With r2SCAN, we obtain for Si2GeC (space group P-4m2) (remark: doubtful: the cell and its end members may not have kept one structure) an energy relative to the composition-weighted average of SiC and SiGe in their F4̄3m forms of 454.9 meV per atom.